DFT results

## orthorhombic Sc₄AgAl₃ (010) surface (Pmmm), top layer Sc₂AgAl, then Sc₂Al₂
r²SCAN results
work function: 3.83 eV

## β-strontium aluminate (P6₃), Pm replacing Sr, Wyckoff site 2b, x = 1/3, y = 2/3, z = 0.48
r2SCAN with HSE06 band edges results
remark: further charges may be stable
zero-phonon line energy E_ZPL for capture of a hole by the defect with charge 0: 5.27 eV
relaxation energy E_rel (hole capture, initial charge 0): 1.18 eV
mean phonon energy Eph for capture of a hole by the 0 charge state: 58 meV
lower bound on the HR factor for hole capture at charge 0: 20.6
classical energy barrier for hole capture by multiphonon emission at charge 0: 3.53 eV
emission maximum assuming radiative hole capture by a center of charge 0: 4.09 eV